First-principles data

Compound  Symmetry  System  Method  Remark  Result
clean Ru(0001) vs. methylated amorphous SiO$_2$ as a proxy for SiOCH, with Si-CH$_3$ and OH densities of 2.8 and 1.4 nm⁻²  -  initial uptake of tricarbonyl(trimethylenemethane)ruthenium after the inhibitor acetylacetone (enol) (100 Pa; a layer with a one-molecule gap in each cell wherever it stays), precursor supplied at 10 Pa  transition-state theory on optB88-vdW//r2SCAN+rVV10 (no better than guessing on published processes)  r2SCAN+rVV10 missed its lab check on sticking probabilities; first steps on ideal surfaces, not a film's selectivity; one patch of a glass that a learned potential made; the limits are for a further step that takes 1 s or no time; the slab may have a lower form; this approach missed its lab check on selectivity; uptake on Ru(0001) is rough; uptake on SiOCH may be too low  lower bound on log10 of the ratio of uptake rates, Ru(0001) to SiOCH, at 250 °C 7.0; lower bound on log10 of the ratio of uptake rates, Ru(0001) to SiOCH, at 350 °C 5.9; upper bound of log_10(r_Ru(0001)/r_SiOCH), r = uptake rate, at 250 °C 8.6; upper bound of log_10(r_Ru(0001)/r_SiOCH), r = uptake rate, at 350 °C 9.5
cubic gold  Fm$\bar{3}$m  sheared along [001] on (110), cell otherwise free to relax  DFT (r2SCAN)  this method missed its lab check; in r2SCAN an instability sets in before the peak  ideal shear strength (first maximum of the true stress) 2.12 GPa; theoretical shear strength normalised by the shear modulus 0.089
InF$_3$(01$\bar{1}$2) slab  -  reaction In* + 3 F* + 2 PMe3(g) → In vacancy + InF3(PMe3)2(g) at a top In atom (originally bonded to 6 F), surface unit cell of 1.17 nm²  HSE06-D3(BJ)//r2SCAN+rVV10  not checked against measurements  overall energy of reaction per atom etched 2.10 eV
α-cristobalite SiO$_2$(101) slab with 4.9 surface NH$_2$ sites per nm²  -  reaction N-H* + SiH3(NiPr2) → N-SiH3* + HNiPr2 (first ligand exchange), 1.63 nm² surface cell  transition-state theory on r2SCAN+rVV10  this method missed its lab check on barriers; the surface is metastable, as it has a lower form  log_10 k(100 °C) for barrier crossing by the adsorbed reactant (k in s⁻¹) -4.4; log_10 k(200 °C) for barrier crossing by the adsorbed reactant (k in s⁻¹) -1.0; log_10 k(300 °C) for barrier crossing by the adsorbed reactant (k in s⁻¹) 1.2; log_10 k(400 °C) for barrier crossing by the adsorbed reactant (k in s⁻¹) 2.8